With PBEsol, we obtain for rhombohedral MgAu (R-3m, rhombohedral) a ρλ along the c-axis of 8.718 10⁻¹⁶ Ω m².